Computed values

Cu4Zn3 [R-3], Cd substituting for Zn, 1 in 12 / HSE06 hybrid DFT / density of states within about 0.4 eV of the Fermi level 0.227 states/eV per atom
disilicon dinitride oxide (Si$_{2}$N$_{2}$O) [Cmc2$_{1}$], Pd on the Si site, 1 out of 24 / DFT (PBEsol) (remark: doubtful: the cell isn't fully relaxed) / substitution energy 9.0 eV